First-principles data

GGA-PBEsol gives pyrochlore La2Ti2O7 (space group Fd-3m) an energy of formation of -3.41 eV/atom.
r²SCAN gives 4H-SiC (space group P63mc) (started as P63mc) (remark: doubtful: it includes the strain energy of another functional's geometry) an energy of formation of -0.36 eV/atom. Experimentally, SiC (P63mc) has a formation enthalpy of -66.6 kJ/mol (4H).
r2SCAN+D3(BJ)-ATM predicts that BiIn₃SeTe₅ (space group #8) has an energy of formation of -0.32 eV/atom.
rev-vdW-DF2 gives PbGeO₃ (space group #63) (remark: doubtful: it includes the strain energy of another functional's geometry) an energy of formation of -1.53 eV/atom.
GGA-PBE gives VNbMo₂O₁₀ (space group #99) an energy of formation of -2.23 eV/atom.
GGA-PBEsol predicts that Ti₂ZrC₃ (space group #139) has an energy of formation of -0.84 eV/atom.
GGA-PBE predicts that Mn₃Zn₉Si (space group #194) has an energy of formation of -0.02 eV/atom.
PBE+D3(BJ) gives HfZrBr₄Cl₄ (space group #3) an energy of formation of -1.79 eV/atom.